| Crystal | Space group | Case | Theory | Remark | Lowest-formation-energy charge state in the dislocation core, EF at midgap [e] | Lowest-formation-energy charge state in the bulk crystal, EF at midgap [e] | Fermi level above the bulk VBM at which the defect at the core changes between charge states +2 and +1 [eV] | Fermi level above the bulk VBM at which the defect at the core changes between charge states +1 and -1 [eV] | ε(+3/+1) − E_VBM in the bulk [eV] | ε(+1/0) − E_VBM in the bulk [eV] |
|---|---|---|---|---|---|---|---|---|---|---|
| SiC | P63mc | interstitial nitrogen at the basal 90° Shockley partial with an silicon core, 4H polytype, Burgers vector 1/3⟨1-100⟩, line along ⟨11-20⟩, glide plane (0001), core structure: glide set, with the double-period reconstruction, one defect per 12.3 Å of line | HSE06 on r2SCAN geometries | not checked against measurements | 1 | 0.00 | 0.65 | 1.96 | 0.67 | 0.96 |